{"formula": "geikielite (TiMgO3)", "case": "ion: O, by: vacancy, directions: 1", "xc": "a search for hops corrected in HSE06 (with a learned potential, which alone relaxed some or all structures)", "remark": "here with no correction for the supercell's size", "O vacancy migration barrier along the lowest-energy path (HSE06) [eV]": 0.74}
{"formula": "Ga3Mg2Ag2NaS8", "sg": "P2, monoclinic", "xc": "derived from HSE06, and from the study of doping limits (r2SCAN, against HSE06's band edges)", "width of the Fermi-level window between the doping limits [eV]": 1.21}
{"formula": "CaMoB4", "sg": "Pbam", "xc": "DFT-r2SCAN", "remark": "the magnetic order is undecided", "maximum atomic magnetic moment μ_max [Bohr magnetons]": 0.25, "magnetisation μ_0M [T]": 0.00, "abs((N_↑ − N_↓)/(N_↑ + N_↓)) at E_F [%]": 0.00, "min(E_non-FM) − E_FM [meV per magnetic atom]": -4}
{"formula": "LiFeIr3Al intermetallic", "sg": "P3m1, trigonal", "case": "(01-11) face", "xc": "DFT-r2SCAN", "surface formation energy [J m-2]": 2.58}
{"formula": "silver beryllium vanadium oxide (AgBe4VO7)", "sg": "P6_3mc, hexagonal", "xc": "DFT-r2SCAN", "volume per atom [Å³ per atom]": 8.3}
{"formula": "Zn3Ga8O3N8HF", "sg": "Pmn21", "xc": "HSE06+D3", "heat of formation [eV per atom]": -0.96}
{"formula": "Be5Ge2Si3N10 (310)", "sg": "I-4, tetragonal", "xc": "DFT-r2SCAN", "surface formation energy [J m-2]": 2.55}
{"formula": "SnInAgSeS3 (100)", "sg": "Ima2, orthorhombic", "xc": "DFT-r2SCAN", "surface formation energy [J m-2]": 0.43}
{"formula": "yttrium niobium sulfide (YNb4S8)", "sg": "P6_3/mmc, hexagonal", "xc": "DFT-r2SCAN", "computed electronic band gap [eV]": 0.00}
{"formula": "NaGdOs3Si3", "sg": "P4/nmm", "xc": "DFT-r2SCAN", "weighted surface energy γ̄ (Wulff shape) [J m-2]": 0.60, "percentage of total facet area from the dominant form in the equilibrium morphology [%]": 80, "Wulff shape flatness": 7.81, "degree of elongation of the equilibrium particle shape": 1, "sphericity (Wulff construction)": 0.50, "formation energy at a particle size of 5 nm [eV per atom]": -0.387}
{"formula": "Ga2MgGeN4", "sg": "I-42m, tetragonal", "xc": "DFT-r2SCAN", "degree of elongation of the equilibrium particle shape": 1.01, "Wulff shape flatness": 1, "percentage of total facet area from the dominant form in the equilibrium morphology [%]": 63, "weighted surface energy γ̄ (Wulff shape) [J m-2]": 2.02, "formation energy at a particle size of 5 nm [eV per atom]": -0.465, "sphericity (Wulff construction)": 0.91}
{"formula": "barium calcium iron oxide (BaCaFe2O5)", "sg": "P4/mmm, tetragonal", "case": "(211) face", "xc": "r2SCAN+U", "surface formation energy [J m-2]": 1.11}
{"formula": "potassium magnesium titanium oxide (K2MgTiO4)", "sg": "Pca2_1, orthorhombic", "xc": "r2SCAN+rVV10", "volume per atom [Å³ per atom]": 15.7}
{"formula": "manganese iron germanide (MnFe5Ge3)", "sg": "P-31m, trigonal", "xc": "DFT-r2SCAN", "D_calc [g cm⁻³]": 8.10, "formation energy ΔE_cp relative to the most competing phases [meV per atom]": 106, "cohesive energy [eV per atom]": 4.23, "total DOS at the Fermi energy [per eV per atom]": 0.60}
{"formula": "zirconium germanide (ZrGe)", "sg": "Cmcm, orthorhombic", "xc": "r2SCAN+rVV10", "volume per atom [Å³ per atom]": 18.6}
{"formula": "titanium tin carbide (Ti3Sn2C2)", "sg": "R-3m, rhombohedral", "case": "(0001) face", "xc": "DFT-r2SCAN", "vacuum work function [eV]": 5.04}
{"formula": "yttrium rhodium selenide (Y4RhSe3)", "sg": "I4/mmm, tetragonal", "xc": "DFT-r2SCAN", "heat of formation [eV per atom]": -1.68}
{"formula": "sodium indium telluride (Na5InTe3)", "sg": "P2_1/c, monoclinic", "xc": "r2SCANh", "heat of formation [eV per atom]": -0.94}
{"formula": "GeSi7C8", "sg": "P3m1, trigonal", "xc": "r2SCAN+rVV10", "K_0 [GPa]": 225}
{"formula": "rubidium niobium oxide (Rb3Nb8O12)", "sg": "I4/mmm, tetragonal", "xc": "DFT-r2SCAN", "K_0 [GPa]": 102}
{"formula": "Hf7N7Te3", "sg": "P-6m2, hexagonal", "xc": "DFT-PBEsol", "volume per atom [Å³ per atom]": 15.8}
{"formula": "Mg11As4Se5", "sg": "I-4m2", "xc": "DFT-HSE06", "computed lowest direct bandgap [eV]": 2.20, "computed E_g (with SOC) [eV]": 2.15}
{"formula": "bismuth gold oxide (BiAuO2)", "sg": "C2/c, monoclinic", "xc": "DFT-HSE06", "heat of formation [eV per atom]": -0.64}
{"formula": "W7Ba16PoO40", "sg": "Cm, monoclinic", "xc": "DFT-HSE06", "D_calc [g cm⁻³]": 7.25}
{"formula": "LaSr12Ba4SbS16", "sg": "P-1, triclinic", "case": "neutral V_S center", "xc": "r2SCAN+rVV10", "net moment change per monovacancy (ΔM_vac) [Bohr magnetons]": 0.18}
{"formula": "MgWSiN4", "sg": "I-4", "xc": "DFT-HSE06", "computed electronic band gap [eV]": 3.64}
{"formula": "VO2F·H2O", "sg": "Pc, monoclinic", "xc": "DFT-HSE06", "computed lowest direct bandgap [eV]": 3.74}
{"formula": "PtAg3 intermetallic", "sg": "Pm-3m, cubic", "xc": "DFT-r2SCAN", "K_0 [GPa]": 137}
{"formula": "cubic BP", "case": "H_i center", "xc": "r2SCAN+rVV10", "effective volume of one added hydrogen atom [Å3]": 7.1, "net spin moment change of the simulation cell after inserting one hydrogen atom [Bohr magnetons]": 0.97}
{"formula": "lithium beryllium nitride (LiBeN)", "sg": "Cmce, orthorhombic", "xc": "DFT-HSE06", "computed electronic band gap [eV]": 3.60}
{"formula": "Li2GeSe3", "sg": "Cc", "xc": "r2SCAN+rVV10", "heat of formation [eV per atom]": -0.89}
{"formula": "lanthanum rhodium telluride (La5RhTe4)", "sg": "P4/nmm, tetragonal", "xc": "r2SCAN+rVV10", "shear modulus G [GPa]": 26, "E [GPa]": 68}